A surface Cu atom (bonded to 9 Cu, and to N of the adsorbate; 0.1 Å above the adsorbate-free surface's top heavy atom; one of 3 alike) beside intact adsorbed NO on bare Cu(111) (coverage 1.14 per nm²) was studied in RPBE ΔSCF on r²SCAN+rVV10 geometries, where its E_B(Cu 2p3/2) (E_F = 0, calibrated to one experimental line) equals 932.80 eV and its Cu 2p3/2 binding energy shift relative to the substrate peak equals -0.01 eV.